Simulation summary

The (001) surface of TbO(OH) (P21/m) was studied in band alignment (HSE06, as a correction to r2SCAN+rVV10) (remark: 4f levels left out), where its HSE06 min(CBO, VBO) vs. GaAs equals 0.30 eV, its HSE06 valence band offset (hole barrier) from GaAs at the most stable surface equals 0.30 eV and its HSE06 CBO vs. GaAs at the lowest-energy facet equals 3.82 eV.

the monoclinic Li3Ni4SbO8(10-1) surface (C2/m, No. 12) was studied in band alignment (HSE06, as a correction to r2SCAN+rVV10) (remark: a learned potential puts a cut that couldn't be used 0.60 J/m² lower), where its HSE06 min(CBO, VBO) vs. GaAs equals 0.54 eV, its HSE06 valence band offset (hole barrier) from GaAs at the most stable surface equals 0.54 eV and its HSE06 CBO vs. GaAs at the lowest-energy facet equals 1.30 eV.

The (001) facet of tetragonal barium calcium titanium oxide (Ba2CaTi3O9) (P4/mmm, No. 123) was studied in band alignment (HSE06, as a correction to r2SCAN+rVV10) (remark: from the mean of two faces 3.3 eV apart; about 0.5 eV more on a face of like energy; the crystal distorts in a learned potential), where its HSE06 min(CBO, VBO) vs. GaAs equals -0.09 eV.

The (001) facet of tetragonal barium magnesium titanium oxide (Ba2MgTi3O9) (P4/mmm, No. 123) was studied in band alignment (HSE06, as a correction to r2SCAN+rVV10) (remark: a learned potential puts a cut that couldn't be used 0.29 J/m² lower; the crystal distorts in a learned potential), where its HSE06 min(CBO, VBO) vs. GaAs equals -0.42 eV, its HSE06 valence band offset (hole barrier) from GaAs at the most stable surface equals 2.22 eV and its HSE06 CBO vs. GaAs at the lowest-energy facet equals -0.42 eV.

The (110) facet of cubic magnesium sulphide (MgS) (F-43m, No. 216) was studied in band alignment (HSE06, as a correction to r2SCAN+rVV10), where its HSE06 min(CBO, VBO) vs. GaAs equals 1.20 eV, its HSE06 valence band offset (hole barrier) from GaAs at the most stable surface equals 1.94 eV and its HSE06 CBO vs. GaAs at the lowest-energy facet equals 1.20 eV.